First-principles data

| compound | space group | theory | V/N [Å^3/atom] |
|---|---|---|---|
| monoclinic Br6K2Na3Tl | C2/m | r²SCAN+rVV10 | 30.2 |